When Zn2Au2LaMg (space group C2/m) is calculated with r2SCAN+SOC, the density of states within about 0.4 eV of the Fermi energy is 0.545 states/eV per atom.

We ran HSE06 hybrid DFT on V_Ca⁰ in AuCa (space group Cmcm) (24-site supercell) and found that its density of states within about 0.4 eV of the Fermi energy is 0.395 states/eV per atom.

When Ge_Ga (site 1 of 2) in Ga4ZnMn5 (space group P4/mmm) (25% Ge-doped) is calculated with r2SCAN meta-GGA, the density of states within about 0.4 eV of the Fermi energy is 0.568 states/eV per atom, the spin polarization near the Fermi level is -21.40 %, the total spin magnetic moment of the cell is 15.78 μ_B and the largest atomic spin magnetic moment is 3.473 μ_B.

When Sr_Hf in Zn3Hf3N (space group Fd-3m) (substituted fraction x = 1/12) is calculated with HSE06 hybrid DFT (remark: doubtful: the average over energy may be far from the value at the Fermi level itself, and can even change the other way), the density of states within about 0.4 eV of the Fermi energy is 0.458 states/eV per atom.

When Fe_Ru in Ru2SrGeP (space group I4mm) (substituted fraction x = 1/10) is calculated with optPBE-vdW, the density of states within about 0.4 eV of the Fermi energy is 0.490 states/eV per atom.

When V_Zn⁰ in BiZn2Au10 (space group P-1) (26-site supercell) is calculated with HSEsol, the density of states within about 0.4 eV of the Fermi energy is 0.302 states/eV per atom.

When V_Ge⁰ (5-fold site) in Rh4MgSr2Ge3 (space group P-4m2) (30-site supercell) is calculated with r2SCAN meta-GGA, the density of states within about 0.4 eV of the Fermi energy is 0.397 states/eV per atom.

When In_Ag in Ag2PtY (space group I4/mmm) (substituted fraction x = 1/18) is calculated with r2SCAN+SOC, the density of states within about 0.4 eV of the Fermi energy is 0.300 states/eV per atom.

When Ge_As in Ti3As (space group I-4) (12.5% Ge-doped) is calculated with MS-PBEl, the density of states within about 0.4 eV of the Fermi energy is 0.840 states/eV per atom.

We ran DFT (PBEsol) on Ru_Rh⁰ (next to 2 Pt, 4 Rh and 6 Ru) in PtRh4Ru5 (space group Pm) (40-site supercell) and found that its density of states within about 0.4 eV of the Fermi energy is 1.128 states/eV per atom.

When Pd8V3Ti (space group C2/m) is calculated with HISS, the density of states within about 0.4 eV of the Fermi energy is 0.556 states/eV per atom.

We ran LAK on Zr5Al4 (space group P63/mcm) and found that its density of states within about 0.4 eV of the Fermi energy is 0.749 states/eV per atom.